Simulation summary

Compound  Space group  System  Method  Result
Cd2BO3F  R-3c, rhombohedral  -  HSE  calculated smallest direct gap 4.540 eV; shear modulus (Hill average) 10.06 GPa; Young's modulus (Hill average) 28.77 GPa; elastic constant C11 116.7 GPa; elastic constant C12 62.95 GPa; elastic constant C13 55.83 GPa
intermetallic Sc4TiCd5  P4/mmm, tetragonal  +1% biaxial strain parallel to (110)  PET-OMat-S (machine-learned potential)  volume 21.9 Å³ per atom